Crystal & Case & Method & Remark & Initial-state contribution to the Zn 1s binding energy shift from the average over Zn atoms in the defect-free film [eV] & Initial-state contribution to the Zn 1s binding energy shift, referenced to the same atom with no defect present [eV] \\
\hline
amorphous InGaZnO4 of low density (5.53 g/cm³) & Zn atom (bonded to 5 O; 3.80 Å from the defect) at an O vacancy holding one H (charge +1; as H on metal; the missing O was bonded to 1 Ga and 3 Zn; nearest metals Ga at 1.9 Å, Zn at 2.1 Å, Zn at 2.7 Å, Zn at 3.3 Å and Zn at 3.4 Å) & r2SCAN & not checked against measurements; a learned potential made the glass; without the cell's charged background, about 0.2 eV higher per unit of positive charge; with the core hole its sign may differ & -0.24 & 0.05 \\